DFT results

[r2SCAN+rVV10] InSe (0001) (P63/mmc) with a rhombohedral Al2O3 (0001) overlayer: work of separation W_sep = 0.386 J m⁻², shortest interatomic distance across the interface = 2.83 angstrom, interface dipole barrier = 0.356 eV
[r2SCAN+rVV10] TiO2 (101) (I41/amd) with a hexagonal Nb3Te4 (10-10) overlayer (remark: this method failed a lab check: work of separation): work of separation W_sep = 1.23 J m⁻²
[r2SCAN+rVV10] trigonal CdAs2O6 (10-10) with a hexagonal Nb3Se4 (10-10) overlayer (remark: this method failed a lab check: work of separation): work of separation W_sep = 1.95 J m⁻²
[r2SCAN+rVV10] P-62m Yb3Si5(10-10) on P63mc CdBr2(0001) [4H polytype] (remark: this method failed a lab check: work of separation): work of separation W_sep = 0.357 J m⁻²
[r2SCAN+rVV10] Fm-3m LiBr(100) on C2/c CaGa4O7(110): work of separation W_sep = 1.01 J m⁻², shortest interatomic distance across the interface = 1.80 angstrom, interface dipole barrier = 0.152 eV
[r2SCAN+rVV10] hexagonal WSe2 (0001) with a rhombohedral YOF (0001) overlayer: work of separation W_sep = 0.284 J m⁻², shortest interatomic distance across the interface = 3.10 angstrom, interface dipole barrier = -0.0392 eV
[r2SCAN+rVV10] rhombohedral Al2O3 (01-12) with a B2 TbZn (110) overlayer (remark: this method failed a lab check: work of separation): work of separation W_sep = 1.45 J m⁻²
[r2SCAN+rVV10] orthorhombic GeSe (001) with a cubic Si (110) overlayer: work of separation W_sep = 1.35 J m⁻², shortest interatomic distance across the interface = 2.35 angstrom, interface dipole barrier = 0.667 eV